L10 PdCd
functional: r2SCAN
intrinsic resistivity at 300 K: 3.3 μΩ·cm

tantalum titanium silicide TaTiSi₄ (#8)
functional: rev-vdW-DF2
electronic density of states near the Fermi level (within about 0.2 eV): 0.436 states/eV per atom